Calculated properties

formula; space group; system; method; remark; result
RuNi8; I4/mmm; neutral Ru-on-Ni antisite (next to 11 Ni and 1 Ru), 27-atom cell; DFT (PBEsol); doubtful; total spin moment per cell 13.2 μB
wolframite-type MgMoO4; P2/c; Bi(Mo), 1 in 4; DFT (LDA); -; "total spin moment per cell 0.999 μB; highest spin moment of any atom 0.209 μB"
Zn3S2Se; P31m; Sb(Zn) (next to 4 S), 16.7% Sb; DFT (PBEsol); doubtful: the cells may be in different spin or electronic states, so their differences needn't come from the stated change; "total spin moment per cell 0.360 μB; highest spin moment of any atom 0.132 μB"
Cd4Hg2SSe5; R3; V(Hg)^× (site 2 of 2), 24-atom cell; DFT (r2SCAN); doubtful: the moment doesn't fit the electron count, so bands are partly filled on this k-mesh; "total spin moment per cell 1.478 μB; highest spin moment of any atom 0.214 μB"
LiHAlPO5; P-1; Pb substituting for Al (site 1 of 2), 1 in 4; DFT (r2SCAN); -; "total spin moment per cell 1 μB; highest spin moment of any atom 0.232 μB"
Fe4Co4PtNi; P4mm; Cr substituting for Fe (site 1 of 4), 1 in 16; DFT (r2SCAN); doubtful; total spin moment per cell 80.15 μB
wolframite-type GaTaO4; -; Hg(Ga), 1 in 4; DFT (PBEsol); doubtful: the moment doesn't fit the electron count, so bands are partly filled on this k-mesh; "total spin moment per cell 0.718 μB; highest spin moment of any atom 0.159 μB"
cubic CaSiO3 perovskite; -; Bi(Si), 1 in 8; DFT (r2SCAN); -; "total spin moment per cell 0.926 μB; highest spin moment of any atom 0.212 μB"
Ba3Sb2P; P-62m; Sn substituting for Sb, 25% Sn; LC-ωPBE; -; "total spin moment per cell 1 μB; highest spin moment of any atom 0.253 μB"
ZrMo2O8; C2/m; Sc(Zr), 1 in 4; DFT (LDA); -; "total spin moment per cell 0.975 μB; highest spin moment of any atom 0.065 μB"
MgHgZn2S4; I-42m; Sb(S), 1 in 16; DFT (PBEsol); doubtful; "total spin moment per cell 0.333 μB; highest spin moment of any atom 0.083 μB"
K2Ca2PAs; P4mm; Ge(As), 1 in 4; rMGGAC; -; "total spin moment per cell 1 μB; highest spin moment of any atom 0.271 μB"
Y2ScIn3Se6; C2/m; Gd(Y), 1 in 6; DFT (PBEsol); -; "total spin moment per cell 7 μB; highest spin moment of any atom 6.863 μB"
K4NaAt5; R-3m; Te(At) (site 2 of 3), 1 in 15; rVV10; -; "total spin moment per cell 1 μB; highest spin moment of any atom 0.382 μB"
Li3ScB2O6; P21/c; As substituting for O (site 3 of 3), 1 in 24; r2SCAN+D3(BJ); -; "total spin moment per cell 1 μB; highest spin moment of any atom 0.247 μB"
monoclinic YNbO4; -; Lu(Nb), 1 in 4; DFT (PBEsol); -; "total spin moment per cell 2 μB; highest spin moment of any atom 0.447 μB"
2H-SiC; -; Au(Si), 6.25% Au; MS-B86bl; -; "total spin moment per cell 3 μB; highest spin moment of any atom 0.564 μB"
FeSi2; Cmce; S substituting for Si (site 2 of 2), 1 in 16; DFT (r2SCAN); doubtful; total spin moment per cell 2 μB
Sr3Ga3Si2SbO14; P321; Cd(Ga), 16.7% Cd; N12; -; "total spin moment per cell 1 μB; highest spin moment of any atom 0.201 μB"
Sr2InSbO6; C2/m; N substituting for O (3-fold site), 1 in 18; r2SCAN+D4; -; "total spin moment per cell 1 μB; highest spin moment of any atom 0.715 μB"
ScHf2Zr4Ti; P4/mmm; vanadium atom occupying a Ti lattice site, 1 in 4; DFT (PBEsol); doubtful; total spin moment per cell 0.739 μB
Ba4B2N4O; Cmce; Ge(B), 1 in 8; optPBE-vdW; -; "total spin moment per cell 1 μB; highest spin moment of any atom 0.203 μB"
RbK2Bi; P-6m2; Sr(K) (next to 3 Bi and 6 K), 1 in 12; DFT (PBEsol); doubtful: the moment doesn't fit the electron count, so bands are partly filled on this k-mesh; "total spin moment per cell 0.501 μB; highest spin moment of any atom 0.060 μB"
SnSi6; C2/m; V(Sn)^×, 42-atom cell; DFT (r2SCAN); -; "total spin moment per cell 2 μB; highest spin moment of any atom 0.291 μB"
In6PAs4Sb; P3m1; Mg substituting for In (site 4 of 6), 1 in 18; DFT (PBEsol); doubtful; "total spin moment per cell 0.291 μB; highest spin moment of any atom 0.022 μB"
LaCrOSe2; C2/m; Co(Cr) (12-fold site), 1 in 6; HSE12s; -; "total spin moment per cell 15.5 μB; highest spin moment of any atom 3.156 μB"
hexagonal YGaO3; P63cm; Be(Ga), 1 in 6; DFT (PBEsol); -; "total spin moment per cell 1 μB; highest spin moment of any atom 0.232 μB"
rhombohedral LaAlO3; R-3c; Pb(La), 1 in 8; DFT (LDA); -; "total spin moment per cell 0.926 μB; highest spin moment of any atom 0.207 μB"
Na4NiTeO6; P-1; V(O)^× (site 3 of 6), 48-atom cell; SCAN+rVV10; -; "total spin moment per cell 8 μB; highest spin moment of any atom 1.659 μB"
L12 PtNi3; Pm-3m; Si(Ni), 1 in 24; DFT (r2SCAN); doubtful; total spin moment per cell 20.99 μB
Th2Zn17-type Y2Fe17N3; -; V(Fe)^× (site 3 of 4), 44-atom cell; hybrid DFT (HSE06); -; "total spin moment per cell 94.7 μB; highest spin moment of any atom 3.232 μB"
Fe2GaSi; P4/mmm; N(i)^×, 32-atom cell; hybrid DFT (HSE06); doubtful; total spin moment per cell 0.018 μB